Calculated properties

the first intermediate in the aqueous cleavage of the Si-N bond of Si(NH2)3-NH2 (a cluster model of silicon nitride) by HF with H3PO4 (3 further explicit waters, etchant at 1 mol/L, its parts already together, associative path; at this point: adduct) was studied in ωB97M-V/SMD//B3LYP-D4, where its Wiberg bond order between the central Si and the leaving N equals 0.46, its IAO net charge q(Si) of the central atom equals 1.79 e, its IAO charge on the leaving N equals -0.79 e and its Wiberg index of the Si–F bond just formed equals 0.47.
Within ωB97M-V/SMD//B3LYP-D4, the third transition state in the aqueous cleavage of the Si-N bond of Si(CH2SiH3)(OH)2-NHSiH3 (a cluster model of SiCN) by F⁻ (3 further explicit waters, etchant at 1 mol/L, associative path; at this point: Si-N breaks and H transfer) is found to have a Wiberg bond order between the central Si and the leaving N of 0.23, an IAO net charge q(Si) of the central atom of 1.81 e and an IAO charge on the leaving N of -0.98 e.
the first intermediate in the aqueous cleavage of the Si-N bond of Si(OH)3-NHSiH3 (a cluster model of silicon nitride) by water (helped by H2PO4⁻) (3 further explicit waters, etchant at 1 mol/L, associative path; at this point: adduct) was studied in ωB97M-V/SMD//B3LYP-D4, where its Wiberg bond order between the central Si and the leaving N equals 0.42, its IAO net charge q(Si) of the central atom equals 1.85 e and its IAO charge on the leaving N equals -0.94 e.
Within ωB97M-V/SMD//B3LYP-D4, the first transition state in the aqueous cleavage of the Si-N bond of Si(NH2)2F-NHSiH3 (a cluster model of silicon nitride) by HF (no further explicit waters, etchant at 1 mol/L, associative path; at this point: Si-F forms and H transfer) is found to have a Wiberg bond order between the central Si and the leaving N of 0.55, an IAO net charge q(Si) of the central atom of 1.88 e, an IAO charge on the leaving N of -1.01 e and a Wiberg bond index of the forming Si–F bond of 0.10.